DFT results

r2SCAN+rVV10 with HSE06 band edges run on t-HfO2(101)/Ge(111) heterostructure, coincidence cell 2 finished: valence-band offset (film minus the substrate) = -4.17 eV, conduction-band offset (film minus the substrate) = 1.47 eV; vs experimental value: the interface of Ge with HfO2: valence band offset = 3 eV (Ge's edge is the higher, film, oxide grown by MOCVD, internal photoemission), conduction band offset = 2 eV (HfO2's edge is the higher, ALD film, internal photoemission)